DFT results

ordered RbAuSe₀.₅S₂.₅ (No. 5) by BLYP → m_h* (harmonic average over directions) 1.551 m_0
NbPt₄Se₈Te₂ (No. 156) by r2SCAN+D3(BJ) → mean atomic volume 22.4 Å^3/atom
NaNbO₆W (No. 113), biaxially strained by +0.5% in the (001) plane by DD-RSH-CAM → calculated lowest direct bandgap 4.965 eV
ordered Ti₃In₀.₅Ga₀.₅N (No. 123) by TPSS (remark: doubtful: it includes the strain energy of another functional's geometry) → heat of formation -0.99 eV atom⁻¹